First-principles data

MgV2O6 in I4/mmm, temperature: 800
functional: PET-OMAD corrected by PBEsol, by classical dynamics
mean linear thermal expansion from 300 K to 800 K in dynamics under a potential corrected by DFT: -16.6 10⁻⁶/K

Ba3VO3(BO3) in P21, #4
functional: r2SCAN meta-GGA
theoretical least direct gap: 0.71 eV

Ti4Ta3N7 in R3, #146
functional: r2SCAN meta-GGA
theoretical band gap: 0.00 eV

Ca3V2O8 in R-3m
functional: r2SCAN+U
magnetic moment: 0.00 μB per atom

ThAuIn in F-43m
functional: r2SCAN meta-GGA
magnetic moment: 0.00 μB per atom

MnSb2F12 in R-3, #148
functional: r2SCAN+U
theoretical band gap: 3.64 eV

Ti2BS in P63/mmc, #194
functional: DFT (PBE)
volume: 13.3 Å³ per atom

Ca3P3N7 in P2/c, #13
functional: r2SCAN meta-GGA
magnetic moment: 0.00 μB per atom

Be11CAs6 in R3, #146
functional: diffusion Monte Carlo on cohesion (with LDA's fixed nodes)
cohesive energy by diffusion Monte Carlo: 3.54 eV per atom

NiNb4C2S4 in P2/m, #10
functional: r2SCAN meta-GGA
largest atomic moment: 1.13 μB
magnetisation: 0.00 T
size of the spin polarisation at Fermi level: 0.0 %
lead of parallel spins over the best other order: -4 meV per magnetic atom

CsCaCl3 in Cmcm, #63
functional: DFT (PBE)
volume: 32.5 Å³ per atom

YFe4Zn8 in I4/mmm
functional: r2SCAN meta-GGA
magnetic moment: 0.00 μB per atom

UNb3B6 in Amm2, #38
functional: DFT (PBE)
density: 8.82 g/cm³
cohesive energy: 7.14 eV/atom
states at Fermi level: 0.60 per eV per atom

MnRhSi in Ima2
functional: r2SCAN meta-GGA
formation energy: -0.72 eV per atom

Ba2BC2N2(CN) in R3m, #160
functional: r2SCAN meta-GGA
density: 3.60 g/cm³
energy above competing phases: 359 meV/atom
cohesive energy: 5.74 eV/atom

CaLaVTcO6 in Pc
functional: r2SCAN+U
largest atomic moment: 1.56 μB
magnetisation: 0.10 T
lead of parallel spins over the best other order: -109.3 meV per magnetic atom

SrPdB2O5 in C2, #5
functional: r2SCAN meta-GGA
magnetic moment: 0.00 μB per atom

CeOs2B2 in Fddd, #70
functional: r2SCAN meta-GGA
largest atomic moment: 0.54 μB
magnetisation: 0.07 T
size of the spin polarisation at Fermi level: 66 %
lead of parallel spins over the best other order: 2 meV per magnetic atom

K2CuSb in Cmcm, compare: mixture
functional: BEEF-vdW
formation energy in BEEF-vdW: -0.367 eV per atom
spread of the formation energy over BEEF-vdW's ensemble: 0.112 eV per atom
spread of the energy above the mixture of its competing phases: 41 meV per atom
share of the ensemble in which it lies below the mixture of its competing phases: 83 %

HfGa2-type TiAl2
functional: the RPA on formation and cohesion (on PBEsol's orbitals)
cohesive energy by the RPA: 4.02 eV per atom

TaFeRu2 in Fm-3m, #225
functional: DFT (PBE)
theoretical band gap: 0.00 eV

La2Pt4Ge3P in P4mm
functional: r2SCAN meta-GGA
formation energy: -1.06 eV per atom

CsBiF4 in P63/mmc
functional: HSE06 hybrid DFT
magnetic moment: 0.00 μB per atom

Mn4Co3Al in R3m, #160
functional: r2SCAN meta-GGA
density: 7.25 g/cm³
cohesive energy: 4.09 eV/atom
states at Fermi level: 0.35 per eV per atom

Li4GeO5 in Pmn21, #31
functional: a learned potential, on a structure that the potential relaxed and DFT didn't
volume by a learned potential, on a structure that it relaxed and DFT didn't: 8.24 Å³ per atom
formation energy by a learned potential, on a structure that it relaxed and DFT didn't: -1.929 eV per atom
energy above rivals by a learned potential, on a structure that it relaxed and DFT didn't: 131 meV per atom

UAlSi in P-6m2, #187
functional: r2SCAN meta-GGA
magnetic moment: 0.00 μB per atom

K2PtH2 in I4/mmm
functional: r2SCAN meta-GGA
density: 4.48 g/cm³
energy above competing phases: 11 meV/atom
cohesive energy: 2.80 eV/atom

Na2MnF4 in P-3, #147
functional: r2SCAN meta-GGA
remark: the magnetic order is undecided
magnetic moment: 0.24 μB per atom

La2Th3P5 in I4/mmm, #139
functional: r2SCAN meta-GGA
magnetic moment: 0.00 μB per atom

Sr2CoOsO6 in P-1, #2
functional: r2SCAN+U
formation energy: -2.18 eV per atom

Ca2Ir2Be in C2/c, #15
functional: r2SCAN meta-GGA
volume: 19.1 Å³ per atom

BaAg2SiSe4 in I222, #23
functional: r2SCAN+rVV10
density: 5.61 g/cm³
energy above competing phases: -13 meV/atom
cohesive energy: 3.94 eV/atom
lab value: BaAg2SiSe4 (tetragonal, I-42m): density 5.631 g/cm³ (calculated from X-ray cell)